Calculated properties

We ran DFT-HSE06 on Ag₃S₂SbSe₂ (C2, #5) and found that its theoretical least direct gap is 1.07 eV.
When O₈SiZr₃ (I4̄2m, #121) is calculated with DD-RSH-CAM with spin-orbit coupling, the theoretical band gap is 6.74 eV.
We ran Boltzmann equation in r2SCAN, with Re's mass set to 52 on the strontium chromium rhenium oxide SrCrReO₆ (P312, #149) (temperature: 300, mass of: Re, mass: 52.0) and found that its mean width of the phonons, as a share of their frequency, at 300 K by the Boltzmann equation in r2SCAN, with one element's mass changed is 1.78 %, its share of the lattice thermal conductivity that is tunnelling between modes at 300 K by the Boltzmann equation in r2SCAN, with one element's mass changed is 4.86 %, its share of the heat-carrying phonons' scattering that is by four-phonon collisions at 300 K by the Boltzmann equation in r2SCAN, with one element's mass changed is 7.6 % and its free path beyond which half of the heat is carried at 300 K by the Boltzmann equation in r2SCAN, with one element's mass changed is 16.4 nm.
When the sodium yttrium iridium oxide NaYIrO₄ (P2₁/c, #14) is calculated with DFT-r2SCAN (remark: the magnetic order is undecided), the largest atomic moment is 0.36 μB, the magnetisation is 0.13 T and the lead of parallel spins over the best other order is 2 meV per magnetic atom.